Simulation summary

Crystal, System, Theory, Remark, log10[uptake rate on Ru(0001) / uptake rate on ZrO2] at 250 °C
"bare Ru(0001) versus hydroxylated monoclinic ZrO2(-111), with 4.5 bridging OH per nm²", "initial uptake of bis(ethylcyclopentadienyl)ruthenium after the inhibitor butylphosphonic acid (100 Pa; a layer with a one-molecule gap in each cell wherever it stays), 10 Pa precursor partial pressure", transition-state theory on optB88-vdW//r2SCAN+rVV10 (no better than guessing on published processes), "r2SCAN+rVV10 missed its lab check on sticking probabilities; first steps on ideal surfaces, not a film's selectivity; this approach missed its lab check on selectivity; uptake on Ru(0001) is rough; uptake on ZrO2 is rough", 5.4